formula, space group, case, method, remark, binding energy (positive if they attract) [eV]
Cu (copper), Fm-3m, "Al_Cu-C_i pair, supercell of 108 sites, pair distance 1.98 Å, 4 shared host neighbours, C with 5 neighbouring Cu", PBEsol on rescaled r²SCAN geometries, not checked against measurements; may not be converged with the k-mesh, -0.066